Crystal & Space group & Method & Result \\
\hline
L12 TiPt$_{3}$ & - & HISS+SOC & density of states within about 0.2 eV of the Fermi energy 0.193 states/eV per atom; average band velocity magnitude at E$_{F}$ 3.589 10⁵ m/s \\
tetragonal MgFeO$_{2}$ & I4$_{1}$/amd, no. 141 & AM05 & density of states within about 0.2 eV of the Fermi energy 0.408 states/eV per atom; spin polarization near the Fermi level -82.73 %; largest atomic spin magnetic moment 3.540 μ_B \\